Simulation summary

MgHg4S5 (I-4m2)
functional: r²SCAN+rVV10 and r²SCAN
hole-polaron mass m$_{pol}$: 0.83 m₀

monoclinic Ag$_{3}$In$_{2}$GaSe$_{6}$ (C2, No. 5)
functional: r²SCAN+rVV10 and r²SCAN
hole-polaron mass m$_{pol}$: 0.37 m₀

orthorhombic LuSBr (Pmmn, No. 59)
functional: r²SCAN+rVV10 and r²SCAN
hole-polaron mass m$_{pol}$: 1.1 m₀

tetragonal Cu$_{2}$GaBSe$_{4}$ (I$\bar{4}$, No. 82)
functional: r²SCAN
hole-polaron mass m$_{pol}$: 0.76 m₀

cubic Zn$_{4}$P$_{6}$N$_{12}$S (I$\bar{4}$3m, No. 217)
functional: r²SCAN
hole-polaron mass m$_{pol}$: 6.4 m₀

monoclinic Ga$_{2}$Se$_{3}$
functional: r²SCAN
hole-polaron mass m$_{pol}$: 0.71 m₀

tetragonal ordered ZnTe$_{0.5}$Se$_{0.5}$ (I$\bar{4}$2d, No. 122)
functional: r²SCAN+rVV10 and r²SCAN
hole-polaron mass m$_{pol}$: 0.57 m₀

chalcopyrite LiInTe$_{2}$
functional: r²SCAN+rVV10 and r²SCAN
hole-polaron mass m$_{pol}$: 0.64 m₀

triclinic PtP$_{2}$O$_{7}$ (P$\bar{1}$, No. 2)
functional: r²SCAN
hole-polaron mass m$_{pol}$: 4.0 m₀

orthorhombic PbHfS$_{3}$ (Pnma, No. 62)
functional: r²SCAN
hole-polaron mass m$_{pol}$: 1.3 m₀

tetragonal ordered GaSb$_{0.5}$P$_{0.5}$ (I$\bar{4}$2d, No. 122)
functional: r²SCAN
hole-polaron mass m$_{pol}$: 0.32 m₀

BaSrZnS3 (Pnma)
functional: r²SCAN+rVV10 and r²SCAN
hole-polaron mass m$_{pol}$: 2.3 m₀

Bi2O2S (P-3m1)
functional: r²SCAN
hole-polaron mass m$_{pol}$: 1.8 m₀

orthorhombic CuAlSeS (I2$_{1}$2$_{1}$2$_{1}$, No. 24)
functional: r²SCAN
hole-polaron mass m$_{pol}$: 1.3 m₀

tetragonal CuInGeS$_{4}$ (I$\bar{4}$, No. 82)
functional: r²SCAN
hole-polaron mass m$_{pol}$: 1.4 m₀

orthorhombic Na$_{2}$ZnS$_{2}$ (Ibam, No. 72)
functional: r²SCAN
hole-polaron mass m$_{pol}$: 4.2 m₀